When unstrained Cu2O (cubic, Pn-3m) is measured, the density is 6 g/cm³. Cu₂O (Imma) (-0.5% biaxial strain in the (010) plane) was studied in r2SCAN, where its lattice constant a equals 6.586 Å, its lattice constant b equals 7.487 Å, its lattice constant c equals 3.136 Å, its density equals 6.147 g/cm³, its mean distance to the nearest neighbour equals 1.863 Å and its shortest distance from O to its first shell of neighbours equals 1.859 Å.
Within PBEsol, Mn₂Co₃Al (Cmmm) (+1% uniaxial strain along [001]) is found to have a lattice constant a of 3.938 Å, a lattice constant b of 11.82 Å, a lattice constant c of 2.870 Å, a density of 7.794 g/cm³, a mean distance to the nearest neighbour of 2.424 Å and a shortest distance from Al to its first shell of neighbours of 2.436 Å.
TaRhAuZn (I-4m2) was studied in BEEF-vdW, where its theoretical band gap equals 0.00 eV.
Pd₄NiCuSn₂ (Pmmm) (+3% shear strain between [010] and [001]) was studied in PBEsol (remark: without LO-TO splitting), where its highest zone-center phonon frequency equals 226 cm⁻¹.
LaYO₃ (Imma) (+1% biaxial strain in the (100) plane) was studied in HSE06, where its longest distance from La to its first shell of neighbours equals 2.465 Å and its strain normal to the (100) plane equals -0.798 %.
LiIrPb₂O₆ (R3) was studied in PBEsol, where its formation energy equals -1.15 eV per atom.
Within HSE06, Y₂S₂Se (Immm) (on the lattice of Bi2S2Se) is found to have a theoretical band gap of 3.00 eV.
Gd₃AlO (P4̄m2) was studied in r2SCAN+SOC, where its net magnetic moment equals 0.00 μB per atom.
NiRu (Pm-3m) was studied in r2SCAN, where its volume equals 12.1 Å³ per atom.
Within HSEsol, RhPt₈ (I4/mmm) (+1.5% uniaxial strain along [001]) is found to have a theoretical band gap of 0.00 eV.
Within HSE06, Na₂CuAsO₄ (P1) (on the lattice of Ag2CuAsO4) is found to have a theoretical band gap of 2.20 eV.
Ag₂In₄BiSbSe₄ (C222) was studied in PET-MAD-S 1.6+D3(BJ) (machine-learned potential), where its volume equals 30.2 Å³ per atom.
Ta₅Al (Cmmm) (+2.25% uniaxial strain along [010]) was studied in MACE-MPA-0 (machine-learned potential), where its energy relative to the unstrained cell equals 4.319 meV/atom and its uniaxial stress, positive in tension equals 3.486 GPa.
thortveitite-type Sc₂Ge₂O₇ (C2/m) (at 12 GPa) was studied in rigid-ion Morse (force field), where its volume equals 11.8 Å³ per atom.
Experiment gives Kr (solid, Fm-3m) an electron mass of 0.5 m_e (from Wannier series of methyl iodide impurity, impurity absorption spectra). Within LDA+SOC, Kr (Im3̄m) is found to have a mean electron effective mass of 0.53 electron masses.
Within PBEsol, Li₂MgSn (F4̄3m) is found to have a formation energy of -0.38 eV per atom.